DFT results

Q: What does r2SCAN meta-GGA give for La3MoW2N6 (C2/m, #12)?
A: The formation energy is -1.18 eV/atom.

Task: estimate the PET-MAD-S 1.6 (machine-learned potential) result for the (010) surface of Ti2Mo2CN (Imm2) (4.2 Å film).
Answer: surface energy 2.19 J/m2

Q: What does HSE06 hybrid DFT give for Zr2WTiTe8 (C2/m, #12)?
A: The computed band gap is 0.00 eV.

Task: estimate the MS1 result for the (001) face of tin sesquiselenide (Sn2Se3) (Pnma, #62) (7.1 Å film).
Answer: computed band gap 1.00 eV

Q: What does r2SCAN meta-GGA give for Ca2Zn7Al (P-4m2, #115)?
A: The lattice constant a is 4.107 Å and the lattice constant c is 11.03 Å.

Task: estimate the PET-OMat-S (machine-learned potential) result for La2RuIr3 (P63/mmc, #194).
Answer: formation energy -0.57 eV/atom

Task: estimate the DFT-LDA result for the (100) rutile-type iridium oxide surface (6.7 Å film) (remark: doubtful: it includes the strain energy of another functional's geometry).
Answer: surface energy 2.57 J/m2

Task: estimate the DFT-LDA result for the (10-11) surface of Co5Te6 (R-3) (10.8 Å film).
Answer: work function 4.74 eV

Q: What does HSE06 hybrid DFT give for wolframite-type ScTaO4 (P2/c)?
A: The formation energy is -3.38 eV/atom.

Q: What does DFT (PBEsol) give for substitutional Al on the B site (AlB) (site 6 of 6) in B6As5Sb (Pm, #6) (1 in 24)?
A: The substitution energy is 0.67 eV.

Task: estimate the WC result for the (110) face of iron(II) fluoride (FeF2) (C2/m, #12) (6.5 Å film) (remark: not the ground state).
Answer: electron affinity 4.33 eV

Task: estimate the DFT (PBEsol) result for a thin (100)-oriented layer of Rb2NiSb2 (about 7 Å thick (on the ordered crystal's own axes), with Bi for the outermost Sb).
Answer: electron affinity 2.17 eV

Task: estimate the DFT (PBEsol) result for Ni substituting for Cu (site 1 of 3) in Cu3Ga3Se2Te4 (C2) (1 in 6) (remark: doubtful: the moment doesn't fit the electron count, so bands are partly filled on this k-mesh).
Answer: net spin moment of the cell 0.727 μB and largest spin moment on one atom 0.443 μB

Q: What does r2SCAN meta-GGA give for substitutional Au on the In site (AuIn) in Ti3In (Pm-3m, #221) (1 in 8)?
A: The substitution energy is -0.43 eV.

Q: What does r2SCAN meta-GGA give for WPt2Ni2 (C2/m)?
A: The volume is 13.4 Å³/atom.

Q: What does vdW-DF-cx give for Zr3CoGe2 (Pnma, #62)?
A: The density of states within about 0.4 eV of the Fermi level is 0.739 states/eV per atom.